r2SCAN meta-GGA gives La4AgAl in P4/mmm, no. 123 a net magnetization of 0.15 T and a spin polarization of the density of states at the Fermi level of 4 %.
r2SCAN meta-GGA gives Ca3RhGe3 in Cmcm, no. 63 a ρλ figure of merit along the worst transport axis of 93.2 ×10⁻¹⁶ Ω m².
r2SCAN meta-GGA predicts that Ba2InHfO6 in Fm-3m has a magnetic ordering (Curie) temperature of 150 K, a MFA critical temperature Tc of 182 K, a Curie–Weiss θ of 182 K and a bandwidth of spin-wave excitations of 746 meV.
r²SCAN+U predicts that Rb3CoF6 in P-1 has a convex hull distance ΔE_hull of 0.0 meV atom⁻¹ and a mass density of 3.92 g/cm³.
r2SCAN meta-GGA predicts that Sr5Pt2Sn in I4/mcm, no. 140 has a minimum Pt–Pt interatomic distance of 2.78 angstrom, a nearest-neighbour bond length d(Sr–Pt) of 3.19 angstrom and a nearest-neighbour bond length d(Sr–Sn) of 3.53 angstrom.
r²SCAN+rVV10 predicts that CeS2Br2 in C2/m, no. 12 has a NV (300 K) of 7.8e+20 per cm³ and a valence-band separation Ev1 − Ev2 of 0.29 eV.
r2SCAN meta-GGA gives ZrGeSi in Cmcm an elastic stiffness constant C11 of 226 GPa, an elastic stiffness constant C12 of 69.9 GPa, an elastic stiffness constant C13 of 88.7 GPa, an elastic stiffness constant C22 of 196 GPa, an elastic stiffness constant C23 of 61.8 GPa and an elastic stiffness constant C33 of 265 GPa.
r2SCAN meta-GGA predicts that Cu4O(SeO3)3 in P-1, no. 2 has a B0 of 36 GPa.